{"compound": "shorted Hf₀.₅Zr₀.₅O₂-based FeCAP (Pca21 phase, (001) orientation) with CoSi₂(001) electrodes terminated by silicon", "system": "16 cation planes thick, ordered alloy, fluorite-type CoSi2 strained to fit the film, abrupt single-domain model, polarization counted from cubic fluorite, planes counted from the interface that the polarization points away from", "method": "r²SCAN+rVV10", "remark": "not checked against measurements; the electrode is strained by up to 5.1%", "out-of-plane polar cation–anion displacement in cation layer 14 [angstrom]": 0.30, "out-of-plane polar cation–anion displacement in cation layer 15 [angstrom]": 0.28}